Crystal  Symmetry  Case  Method  Ir quadrupole splitting [mm/s]  Principal EFG component V_zz at the Ir site [×10²¹ V/m²]  Asymmetry parameter η of the Ir EFG tensor
IrInF6  C2/m  193Ir Mössbauer resonance  r2SCAN+rVV10  1.40  8.87  0.38
Sr5Ir2Ga5  C2/m  193Ir Mössbauer spectrum  DFT (r2SCAN)  2.34  14.6  0.48